Calculations on Ru diffusion via vacancies in VN (P-6m2, #187) (at a V lattice site with a paired V vacancy, rich limits bounded by the pure elements or by spontaneously forming vacancies, no competing compounds included) with DFT (r2SCAN) (remark: this method missed its lab check; diffusion in real samples may be far faster) yield an activation energy of diffusion with equilibrium vacancies, V-rich of 6.96 eV and an activation energy of diffusion with equilibrium vacancies, N-rich of 4.25 eV.

Calculations on a Ga atom (bonded to 4 O; to 5 O without the defect; 2.05 Å from the defect) at an O vacancy (charge +2; the missing O was bonded to 2 In, 1 Ga and 1 Zn; nearest metals Ga at 2.0 Å, In at 2.1 Å, In at 2.5 Å, Zn at 2.6 Å and Zn at 3.2 Å) in amorphous mixed oxide of indium, gallium and zinc in the atomic proportions 4:2:3 with DFT (r2SCAN) (remark: not checked against measurements; a learned potential made the glass; without the cell's charged background, about 0.2 eV higher per unit of positive charge; with the core hole its sign may differ) yield a Ga 1s BE shift (initial state only) vs. mean Ga BE of the defect-free film of -0.22 eV and an initial-state Ga 1s core-level binding energy shift relative to the same atom in the defect-free structure of -0.06 eV.

Calculations on a C atom (in C2HF3O2; bonded to 3 F and C) of reacted CF3COOH (inserted into a surface Si-Si bond) on Si(100)-(2×1), with one H on each dimer atom (coverage 0.85 per nm²) with r2SCAN+rVV10 (remark: other products may be lower) yield a minimum C–F bond length of 1.34 Å, a longest C–F bond length of 1.35 Å, a bonded C–C distance of 1.54 Å and a vertical offset Δz from the highest non-H atom of the pre-adsorption surface of 2.8 Å.

Calculations on an O vacancy in amorphous InGaZnO4 (cooled at 270 K/ps) (168-atom sample no. 1) with HISS + transition-state theory with r2SCAN prefactors (remark: a learned potential made the glass; not checked against measurements; corrected for the glass's own relaxation) yield an activation energy for defect diffusion (charge +2, 100–400 °C) of 1.79 eV and a log D0 (base 10, D0 in cm²/s) from the Arrhenius relation D = D0 exp(-Ea/kT), q = +2, 100 to 400 °C of -0.6.